First-principles data

Sn4SSe3 (Pm)
functional: vdW-DF2
remark: doubtful
hole mass (harmonic mean over directions): 0.536 m_e

MoS2, atomically thin sheet
functional: DFT (PBEsol)
hole mass (harmonic mean over directions): 0.562 m_e
mean in-plane Young's modulus of the sheet: 134.2 N/m

WMoSe4 (P-6m2), +2% biaxial strain in the (0001) plane
functional: GLLB-SC
hole mass (harmonic mean over directions): 0.852 m_e

Al12As9SbP2 (Pm), +2.4% biaxial strain in the (010) plane
functional: DFT (PBE)
hole mass (harmonic mean over directions): 0.238 m_e
energy relative to the unstrained cell: 11.84 meV/atom
mean in-plane stress, positive in tension: 3.275 GPa

In5ScN6 (P31m), on the lattice of In5AlN6
functional: DFT (PBEsol)
remark: doubtful
hole mass (harmonic mean over directions): 0.378 m_e

beta-Ge3N4
functional: MS2
remark: doubtful
hole mass (harmonic mean over directions): 4.787 m_e

orthorhombic AuScTi2O6 (Pmm2)
functional: DFT (PBEsol)
hole mass (harmonic mean over directions): 1.415 m_e

berlinite AlPO4, at 5 GPa
functional: RPBE
remark: doubtful
hole mass (harmonic mean over directions): 4.934 m_e

rhombohedral MgZn6Se7 (R3m), -0.8% biaxial strain parallel to (0001)
functional: PBE+D3(BJ)
hole mass (harmonic mean over directions): 0.285 m_e

RbPbI2Br (P4/mmm), at 1 GPa
functional: PBE+D3
hole mass (harmonic mean over directions): 0.085 m_e

rhombohedral SrSc2TiO6 (R32)
functional: DFT (PBE)
remark: doubtful
hole mass (harmonic mean over directions): 1.667 m_e

rhombohedral Rh2O3 (R-3c)
functional: DFT (PBEsol)
hole mass (harmonic mean over directions): 2.100 m_e

trigonal Al2AsSb (P3m1)
functional: DFT (PBE)
hole mass (harmonic mean over directions): 0.234 m_e

rhombohedral In2AlGaO6 (R3)
functional: DFT (PBEsol)
hole mass (harmonic mean over directions): 1.649 m_e

orthorhombic CaMgAsI (Pmm2)
functional: DFT (PBE)
remark: doubtful
hole mass (harmonic mean over directions): 1.922 m_e

rhombohedral Mg2CaHgO4 (R3m), at 5 GPa
functional: vdW-DF
hole mass (harmonic mean over directions): 1.564 m_e